Calculated properties

crystal, symmetry, case, method, remark, result
NiAl, Pm3̄m, "Mo randomly substituted for Ni, 12% of Ni sites, equivalent to 6.1 per 100 total lattice sites", PBEsol, -, typical distance from Mo to the nearest Mo 3.45 Å; typical distance from Mo to the nearest Ni 2.86 Å; typical distance from Mo to the nearest Al 2.55 Å; typical distance from Ni to the nearest Ni 2.81 Å; typical distance from Ni to the nearest Al 2.45 Å; typical distance from Al to the nearest Al 2.81 Å
decomposition of surface-bound (CH₃)₂NNH₂ to surface-bound CH₃N(CH₂)NH₂ and H on Mo(110) with 2.9 coadsorbed (CH₃)₃CN per nm², -, slab area 1.75 × 10⁻¹⁴ cm² per cell, rev-vdW-DF2, this method missed its lab check on clean surfaces' barriers; the clean surface's cell may differ in width, "energy of the transition state less that on the clean surface, both relative to the gas 1.18 eV"
monoclinic ZrO₂, -, "Sc_Zr–Cl_O center, charge -1, spin 1/2, on the O site with 3 Zr at a mean 2.09 Å, about C1 symmetry, nucleus: Zr with 7 O at 2.07 to 2.28 Å, 3.14 Å from the atom with the most spin", PBEsol on HSE06 geometries, "hardly checked against measurements for such a metal; the orbital term is left out, and may be large; the isotropic part lacks core polarization", axial ⁹¹Zr hyperfine coupling b (A∥ = a + 2b) -6.55 MHz
OsAl, Pm3̄m, "In diffusing by the vacancy mechanism, replacing aluminum, with an aluminum-site vacancy as its partner", PBEsol on r²SCAN geometries, not checked against measurements; an upper bound; activation energies built on it missed their lab check, migration barrier (in all three dimensions) 4.23 eV; top of the highest hop in which the guest moves (above the lowest guest-vacancy pair) 3.74 eV
hafnon (HfSiO₄), -, "Si_Hf–N_O center, charge 0, spin 1/2, about Cs symmetry, nucleus: Hf with 7 O at 2.11 to 2.25 Å and 1 N at 2.41 Å, 2.41 Å from the atom with the most spin", HSE06, the isotropic part lacks core polarization, isotropic ¹⁷⁷Hf hyperfine coupling a -13.1 MHz; axial ¹⁷⁷Hf hyperfine coupling b (A∥ = a + 2b) -0.66 MHz
AlN, P63mc, "(11-22) surface, wurtzite structure, 18.4 Å slab, relaxed in the 1×1 cell, a corrugated cut whose sides interlock by 0.31 Å, with Al outermost on one side and N on the other, on the side cut with N outermost, for the Al atom 0.19 Å below the outermost atom", r2SCAN, may depend on the slab's thickness, outward displacement from the bulk site -0.21 Å; lateral displacement from the bulk site 0.21 Å; Bader charge 2.31 e; shortest Al-N distance 1.784 Å; atomic magnetic moment 0.01 μB
α-cristobalite SiO2(101) with 4.9 single silanols per nm², -, "reaction O-H* + Mg(EtCp)2 → O-Mg(EtCp)* + EtCpH (first ligand exchange), 1.63 nm² cell", r²SCAN+rVV10, a ligand has slipped in that state, zero-point correction to the adsorption energy before reaction -0.01 eV
4H-SiC, P63mc, "Sc on Si's site next to Ti on Si's site, 4H polytype, charge 0, spin 1/2, on the quasi-cubic site of Si and the quasi-cubic site of Si, about C1 symmetry, nucleus: C with 3 Si at 1.86 to 1.88 Å and 1 Sc at 2.17 Å, with the most spin", DD-PBE0 on HSE06 geometries, -, isotropic ¹³C hyperfine coupling a 51.6 MHz; axial ¹³C hyperfine coupling b (A∥ = a + 2b) 49.3 MHz; net spin on the atom (in its Voronoi cell) 0.516 electrons
a 6-layer stack of MoS2 in AbA BcB AbA CaC BcB CaC stacking, -, "sites lettered from the bottom, anions in capitals", r²SCAN+rVV10, not checked against measurements, interlayer binding energy (per interface) 22.18 meV/Å²
solid Ga(C13H30N3S)(Me)2 (C13H30N3S has SMILES CC(C)(C)N=S(C)(=NC(C)(C)C)[N-]C(C)(C)C), -, "hypothetical molecular solid isotypic with the aluminum analogue, ordered approximant of a disordered crystal, P21/c, Z(primitive) = 8", rev-vdW-DF2, -, mean Ga-N bond length 2.016 Å; mean Ga-C bond length 1.980 Å; shortest intermolecular N-H contact 2.38 Å; shortest intermolecular H-H contact 2.00 Å; shortest intermolecular C-H contact 2.76 Å
inward hopping of O at the Si termination of Mo₃Si(110), -, "10.3 oxygen adatoms per square nanometer (7 per cell), all left on the surface but the most weakly bound, which moves from its best buried site no deeper than 2.15 Å to its best site 2.15 to 4.3 Å deep", BEEF-vdW on rescaled rev-vdW-DF2 geometries, "not checked against measurements; metastable, as a structure with another adatom moved lies over 1 eV lower; not the effective barrier, as the route passes a lower minimum that would trap the atom", energy of the saddle point relative to the starting site (without zero-point energy) 1.41 eV
bare Ir(111) substrate, -, "ordered monolayer of the phosphonic acid C6H7O3P (R-PO(OH)2 → RPO3* + H2, R = phenyl), coverage 4.49 molecules nm⁻², 2 per surface cell", optB88-vdW on rev-vdW-DF2 geometries, not checked against measurements; noisy by about 0.05 eV, work function of the uncoated surface 5.77 eV
t-phase Hf₀.₅Zr₀.₅O₂ (P42/nmc) with 12.5% Al (cation-site basis) and 3.12% compensating O vacancies (O-site basis), -, "film constrained in plane to the (111) net of the polar phase, biaxially strained by -2%, own lowest-energy orientation, alloy modeled by one Hf₁₄Zr₁₄Al₄O₆₂ SQS", r²SCAN+rVV10, "this method missed its lab check; the monoclinic phase is strongly distorted; the tetragonal cell is distorted, and is tetragonal only on average", energy relative to the monoclinic film -48.5 meV per formula unit
periclase (MgO), -, "V_Mg–Ga_Mg center, charge 0, spin 1/2, about Cs symmetry, nucleus: O with 5 Mg at 2.00 to 2.05 Å, 3.05 Å from the atom with the most spin", r²SCAN on HSE06 geometries, "HSE06, which gave the structure, may spread the hole too far", quadrupole coupling eQVzz/h of ¹⁷O 0.94 MHz; net spin on the atom (in its Voronoi cell) 0.059 electrons
SrF₂(111) surface, -, "reaction Sr* + 2 F* + 2 NH3(g) → Sr vacancy + Sr(NH2)2(g) + 2 HF(g) at a top Sr atom (originally bonded to 7 F), periodic surface cell, 1.29 nm² in area", RPBE//r²SCAN+rVV10, r2SCAN+rVV10 missed its lab check on which materials etch, overall reaction energy per atom removed 8.37 eV
CH₃NH₂* fragmentation step giving CH₃* + NH₂* on a RuAl(110) slab with an Al/Ru mixed termination, -, -, harmonic transition-state theory on rev-vdW-DF2, this method missed its lab check on barriers, "log10 of the forward rate constant in s⁻¹ (200 °C) -7.7; log10 of the forward rate constant in s⁻¹ (300 °C) -4.1; log10 of the forward rate constant in s⁻¹ (400 °C) -1.5; log10 of the backward rate constant in s⁻¹ (300 °C, per site at unit coverages) -6.4; log10 of the reaction probability per collision from the gas (300 °C) -10.5"
monoclinic HfO2, P21/c, "interstitial H next to interstitial O, net spin 1 μB at charge -2 and 0 μB at charge -3, in a metastable form at charge -2", r2SCAN, one charge is never the lowest (negative U); the pair isn't bound at some charges, mass-weighted displacement ΔQ between the charge states (-2/-3) 3.04 amu^½ Å; largest displacement of an atom between the charge states (-2/-3) 0.40 Å
"Zr-doped InP (F-43m, 6.1×10²⁰ cm⁻³, 3.12% of In sites substituted)", -, "neutral dopant array, unrelaxed cell (undoped r2SCAN+rVV10 lattice), site symmetry -42m, SOC off", TASK on r²SCAN geometries, "not checked against measurements; another form is close in energy, and other methods may prefer it", mean energy of the minority-spin Zr d level in the conduction band (above the valence band edge) 2.64 eV; bottom of the minority-spin Zr d level in the conduction band (above the valence band edge) 2.38 eV; top of the minority-spin Zr d level in the conduction band (above the valence band edge) 3.22 eV; filling of the minority-spin Zr d level in the conduction band 0.0 %; share on Zr of the minority-spin Zr d level in the conduction band 45 %
Au at the fcc Cu Σ13 (320)[001] symmetric tilt boundary, -, 0.69 nm² per solute atom, PBEsol, only its sign in r2SCAN was checked against measurements, Rice-Wang change in the work of separation per solute atom (negative if embrittling) (solute left where the cleavage finds it) 0.10 eV
SiHI₂ adsorbed at 2.9 PF₃ nm⁻² precoverage on the Ni-terminated δ-Ni₂Si(100) surface (axes b<a<c), -, slab area 1.05 × 10⁻¹⁴ cm² per cell, optB88-vdW//rev-vdW-DF2, "the same calculation in rev-vdW-DF2 missed its lab check on clean surfaces; the layer rearranges into a higher form than its reference, and a lower one may exist; an adsorbed state may be short-lived", change in adsorption energy from the clean surface (positive if weaker) 0.27 eV
"aqueous oxidation of the Si-H bond of Si(OH)-H on an edge of a ten-atom cage cut from silicon and capped with H, as on a (100) face (a cluster model of silicon) by ClO⁻", -, "reactants plus 3 explicit H2O, etchant conc. 1 M, multistep oxidative route", r²SCAN-D4/SMD//B3LYP-D4, "this method missed its lab check; only the oxidant's O transfer was searched, and its Cl transfer may be much faster", "Gibbs energy barrier at 25 °C (largest rise from the reactants or any minimum reached first) 30.9 kJ/mol; log10 of the Eyring rate per bond in s⁻¹ (25 °C, 1 mol/L of etchant) 7.4"
reaction Rh(C2H4)2(acac)* → Rh(C2H4)(acac)* + C2H4* on Rh(111) precovered with 1.3 acac per nm², -, "1.57 nm² cell, acac: acetylacetonate", harmonic transition-state theory on RPBE//rev-vdW-DF2, "DFT didn't follow the whole path; may be too fast, as any rise to the separated fragments isn't counted; the reactant is unbound in this method, so this means little", log10 of the forward rate constant in s⁻¹ (200 °C) 7.8; log10 of the forward rate constant in s⁻¹ (300 °C) 8.8; log10 of the forward rate constant in s⁻¹ (400 °C) 9.5
3C polytype of SiC (F-43m) with titanium substituting for 3.12% of the carbon at a dopant density of 1.5×10²¹ cm⁻³, -, "neutral dopants in a periodic supercell, lattice constants fixed at the undoped r2SCAN values, 3m site symmetry, without SOC", LAK on r²SCAN geometries, not checked against measurements; the conduction band edge is ill-defined, shift on doping of the fourth-lowest level into which the conduction band edge splits 0.798 eV; spectral weight of the fourth-lowest level into which the conduction band edge splits 8 %
grain-boundary diffusion of Ge along the (101̄1)[12̄10] symmetric tilt boundary of hcp Ru, -, -, r2SCAN, this method missed its lab check, migration barrier of the pair of substitutional Ge and a vacancy on Ru sites (along [1-210]) 1.98 eV; migration barrier of the pair of substitutional Ge and a vacancy on Ru sites (along [10-1-2]) 2.68 eV